Calculated properties

Hg$_{2}$SSe (space group P-4m2) by Stillinger-Weber (force field) -> min. optical phonon freq. at Γ (imag. as negative) 69.81 cm-1
GaAlP$_{2}$ (space group P-4m2), (001) plane strained biaxially by +1%, remaining dimensions unchanged by GGA-PBE -> min. optical phonon freq. at Γ (imag. as negative) 126.5 cm-1, direction-averaged optical dielectric constant 9.455, static refractive index n(0) averaged over directions 3.075
AgIn$_{2}$Sn$_{2}$ (space group I4mm) by GGA-PBEsol -> min. optical phonon freq. at Γ (imag. as negative) 23.17 cm-1
VCo3N (space group Pm-3m) by SevenNet-l3i5 (machine-learned potential) -> min. optical phonon freq. at Γ (imag. as negative) 105.2 cm-1
CdPbS2 (space group P4/mmm) by DFT-LDA -> min. optical phonon freq. at Γ (imag. as negative) 46.16 cm-1
Sr$_{2}$HfSnO$_{6}$ (space group Fm-3m), at 6 GPa by GGA-PBE -> min. optical phonon freq. at Γ (imag. as negative) -174.3 cm-1
cubic K2SiF6 (space group Fm-3m) by r²SCAN -> min. optical phonon freq. at Γ (imag. as negative) 68.86 cm-1, direction-averaged optical dielectric constant 1.863, static refractive index n(0) averaged over directions 1.365, double refraction (n$_{e}$ − n$_{o}$) 0.000; vs experimental value: refractive index 1.339 (hieratite, cubic, at 589 nm)
magnesium metagermanate (space group Cm) by MACE-MPA-0 (machine-learned potential) -> min. optical phonon freq. at Γ (imag. as negative) 102.4 cm-1
lead scandium tantalate (space group P4/mmm) by SevenNet-0 (machine-learned potential) -> min. optical phonon freq. at Γ (imag. as negative) -154.4 cm-1
NaSr2SiI (space group P4mm), +6.75% shear strain between [100] and [001] by GGA-PBEsol -> min. optical phonon freq. at Γ (imag. as negative) 40.34 cm-1
ZrTi$_{2}$VSi$_{8}$ (space group Pmm2) by MACE-MPA-0 (machine-learned potential) -> min. optical phonon freq. at Γ (imag. as negative) 98.16 cm-1
MgCd$_{2}$ZnO$_{4}$ (space group Pm) by GGA-PBEsol -> min. optical phonon freq. at Γ (imag. as negative) 66.75 cm-1
S (space group P3221) by GGA-PBE -> min. optical phonon freq. at Γ (imag. as negative) 47.88 cm-1
half-Heusler YNiBi (space group F-43m), -1.5% biaxial strain in the (001) plane by GGA-PBEsol -> min. optical phonon freq. at Γ (imag. as negative) 151.2 cm-1
SnGeSi4 (space group P3m1) by r²SCAN -> min. optical phonon freq. at Γ (imag. as negative) 63.36 cm-1
WMo (space group Cmmm), under biaxial strain of +3% in the (010) plane by EAM (force field) -> min. optical phonon freq. at Γ (imag. as negative) 133.1 cm-1
LiBaF3 (space group Pm-3m), +1.5% shear strain between [110] and [001] by optB88-vdW -> min. optical phonon freq. at Γ (imag. as negative) 137.7 cm-1
CdHgSeTe (space group Pmm2) by Stillinger-Weber (force field) -> min. optical phonon freq. at Γ (imag. as negative) 71.47 cm-1
TiIr$_{3}$Al$_{8}$ (space group Cmmm) by MACE-MPA-0 (machine-learned potential) -> min. optical phonon freq. at Γ (imag. as negative) 46.82 cm-1
MgScSe$_{2}$I (space group I-4m2) by DFT-LDA -> min. optical phonon freq. at Γ (imag. as negative) 12.45 cm-1
CoCuSbP (space group P3m1) by GGA-PBE -> min. optical phonon freq. at Γ (imag. as negative) 64.70 cm-1
wurtzite AlN (space group P63mc) by r²SCAN -> min. optical phonon freq. at Γ (imag. as negative) 249.3 cm-1, direction-averaged optical dielectric constant 4.201, static refractive index n(0) averaged over directions 2.050, double refraction (n$_{e}$ − n$_{o}$) 0.046; vs experimental value: electronic permittivity 4.6, refractive index 2.15 (wurtzite, 300 K, infrared)
SiGe$_{7}$ (space group P-43m), under biaxial strain of -1% in the (110) plane by GFN1-xTB (tight binding) -> min. optical phonon freq. at Γ (imag. as negative) 56.25 cm-1
CaSrF4 (space group R-3m) by GGA-PBEsol -> min. optical phonon freq. at Γ (imag. as negative) 115.0 cm-1